{"formula": "(100)-oriented Fe2MnGeN surface", "sg": "I4/mcm, no. 140", "case": "7.7-Å-thick slab", "xc": "vdW-DF2", "remark": "not the ground state", "net magnetic moment [μB per atom]": 0.51}
{"formula": "Fe2Pt4Pd3", "sg": "C2/m", "xc": "GGA-PBEsol", "net magnetic moment [μB per atom]": 0.91}
{"formula": "(001)-oriented Ni2Cu surface", "sg": "C2/c, no. 15", "case": "10.1-Å-thick slab", "xc": "GGA-PBEsol", "net magnetic moment [μB per atom]": 0.34}
{"formula": "MnAu2Zn", "case": "(110) film, about 9 Å thick, with Pd for the outermost Au", "xc": "AM05", "net magnetic moment [μB per atom]": 1.06}